First-principles data

HSE06 run on antifluorite Mg2Sn in Fm-3m finished: computed band gap = 0.2 eV [lab value: band gap 0.36 eV (antifluorite, 0 K)]
PBE run on Mn4FeP3 in P6322, no spin finished: atomic volume = 11 Å³ per atom
r²SCAN run on FeNiB2 in Pmc21 finished: B_0 = 234 GPa
r²SCAN run on FeMn2Se4Tl in P2 finished: atomic volume = 29 Å³ per atom
r²SCAN run on LiPS4Zn in I-4 finished: mass density = 2.57 g/cm3, ΔE vs. competing phases = -11 meV atom⁻¹, E_coh = 3.40 eV/atom
r²SCAN run on Hf3Pb2C2 in P-3m1, no spin finished: mass density = 12.23 g/cm3, E_coh = 6.39 eV/atom, density of states at the Fermi level = 0.61 per eV per atom
r2SCAN+rVV10 run on BrCl2Cs in Pnma finished: formation energy per atom = -1.3 eV/atom
r2SCAN+U run on F5FeLi in C2/c finished: formation energy per atom = -2.4 eV/atom
r²SCAN run on LiSr2GaGe2 in Fmmm finished: formation energy per atom = -0.6 eV/atom
r2SCAN+rVV10 run on AlPS4 in P-42c finished: total magnetic moment per atom = 0.0 μB/atom
r²SCAN run on Li2ZnO2 in P222 finished: mass density = 3.72 g/cm3, ΔE vs. competing phases = 121 meV atom⁻¹, E_coh = 3.80 eV/atom
r2SCAN+rVV10 run on H12K3LiO20S4 in Pc finished: ΔE vs. competing phases = 35 meV atom⁻¹